Computed values

| Crystal | Space group | System | Theory | Remark | Result |
|---|---|---|---|---|---|
| CIAs | Pmmn | - | HSE06+D3 | doubtful | hole mass (harmonic mean over directions) 1.657 m_e |
| ScPd$_2$Ga | Cmcm | - | PBEsol | - | formation energy -0.87 eV per atom |
| C6H8Cl6Cu2N4 | P-1 | -0.8% biaxial strain in the (001) plane | M11 | not the ground state | net magnetic moment 0.08 μB per atom |
| HfTa$_3$Nb$_2$Ru$_6$ | P4mm | - | PBEsol | - | density of states within about 0.4 eV of the Fermi level 0.857 states/eV per atom; shear modulus (Hill average) 81.98 GPa; Young's modulus (Hill average) 221.4 GPa; elastic constant C11 385.1 GPa; elastic constant C12 160.3 GPa; elastic constant C13 200.8 GPa |
| Y2TaNbSn2 | P-4m2 | +4.5% shear strain between [110] and [001] | HSE06 | - | density of states within about 0.2 eV of the Fermi level 0.817 states/eV per atom; energy relative to the unstrained cell 7.882 meV/atom; shear stress 2.361 GPa |
| In$_2$SnGeGa$_2$Se$_6$ | Amm2 | (001)-plane biaxial strain: +2.25% | HSE12s | - | density of states within about 0.4 eV of the Fermi level 0.349 states/eV per atom |
| PbZn$_3$SSe$_3$ | Pmm2 | under uniaxial strain of +0.5% in the [010] direction | HSE06 | - | lattice constant a 4.056 Å; lattice constant b 8.898 Å; lattice constant c 5.677 Å; density 5.449 g/cm³; mean distance to the nearest neighbour 2.504 Å; shortest distance from Zn to its first shell of neighbours 2.402 Å |
| K$_4$LiCuAsBi | Cm | - | r2SCAN | - | calculated smallest direct gap 1.334 eV |